## Mg(BF4)F (space group C2/c)
DD-r2SCANH results
theoretical bandgap: 14.57 eV

## monoclinic DySb3S6 (space group P2_1/m)
r2SCAN+rVV10 results
remark: 4f levels left out
theoretical bandgap: 1.17 eV

## TaNbW2S8 (space group Pmm2)
HSE06 hybrid DFT results
theoretical bandgap: 0.00 eV

## Bi4Ga2S9 (space group P-3c1)
HSE06+D3 results
theoretical bandgap: 1.08 eV

## cubic ordered CsIn0.5Al0.5F3 (space group Fm-3m)
HSE06 hybrid DFT results
theoretical bandgap: 5.58 eV

## rhombohedral antimony selenide
HSE06 with spin-orbit coupling results
theoretical bandgap: 0.19 eV
experiment: Sb2Se3 (Pnma): band gap 1.2 eV (300 K)

## LiAsF6·3H2O (space group P63mc)
r2SCAN+rVV10 results
theoretical bandgap: 4.80 eV

## orthorhombic silver antimony sulfide (AgSbS2) (space group Pnma)
HSE06+D3 results
theoretical bandgap: 2.11 eV
experiment: AgSbS2 (phase not stated): band gap 1.72 eV

## trigonal CoPd2F9 (space group P-3)
HSE06 hybrid DFT results
theoretical bandgap: 1.80 eV

## CaHgO2 (space group R-3m)
TASK results
theoretical bandgap: 3.50 eV

## Cu2SnTeSe2 (space group Cmc21)
HSE06 hybrid DFT results
theoretical bandgap: 0.49 eV

## rhombohedral Sc3InS6 (space group R3)
HSE06 hybrid DFT results
theoretical bandgap: 2.40 eV

## tetragonal DyZnAsO (space group P4/nmm)
HSE06 hybrid DFT results
remark: 4f levels left out
theoretical bandgap: 1.76 eV

## tetragonal Mg2CdO3 (space group I4/mmm)
HSE06 hybrid DFT results
theoretical bandgap: 2.76 eV

## tetragonal HgBeTe2 (space group I-42d)
DD-r2SCANH with spin-orbit coupling results
theoretical bandgap: 1.65 eV

## monoclinic Sc3Se2S2 (space group C2/m)
r2SCAN+rVV10 results
theoretical bandgap: 0.00 eV

## rhombohedral BiMg2FeO6 (space group R3)
r2SCAN+U results
theoretical bandgap: 1.69 eV

## Ca3Al2O6 (space group R-3)
HSE06 hybrid DFT results
theoretical bandgap: 4.90 eV

## Sc7Ru2Te2 (space group Imm2)
HSE06 hybrid DFT results
theoretical bandgap: 0.00 eV

## RbZn4P3 (space group P4/mmm)
HSE06 hybrid DFT results
theoretical bandgap: 0.95 eV

## cubic BiRhS (space group P2_13)
HSE06+D3 results
theoretical bandgap: 1.01 eV

## monoclinic HgGa2Se3 (space group C2/m)
DD-r2SCANH with spin-orbit coupling results
theoretical bandgap: 1.99 eV

## orthorhombic BaCdS2 (space group Pnma)
r2SCAN+rVV10 results
theoretical bandgap: 2.12 eV

## tetragonal SrCu2O2 (space group I4_1/amd)
DD-r2SCANH with spin-orbit coupling results
theoretical bandgap: 3.53 eV
experiment: band gap 3.3 eV (298 K)

## orthorhombic BaCdF4 (space group Cmc2_1)
r2SCAN+rVV10 results
theoretical bandgap: 4.56 eV

## monoclinic LaCrO4Cl (space group P2_1/c)
r2SCAN+U results
theoretical bandgap: 2.67 eV

## orthorhombic MnV2O5 (space group Cmcm)
r2SCAN meta-GGA results
theoretical bandgap: 1.48 eV

## UWO5 (space group P2221)
HSE06 hybrid DFT results
theoretical bandgap: 0.32 eV

## monoclinic palladium selenate (PdSeO4) (space group C2/c)
r2SCAN meta-GGA results
theoretical bandgap: 1.68 eV

## rhombohedral strontium metasilicate (SrSiO3) (space group R-3m)
HSE06 hybrid DFT results
theoretical bandgap: 6.46 eV

## monoclinic BaRh2Si9 (space group C2/c)
HSEsol results
theoretical bandgap: 0.34 eV

## SiS2 (space group P21/c)
r2SCAN+rVV10 results
theoretical bandgap: 3.36 eV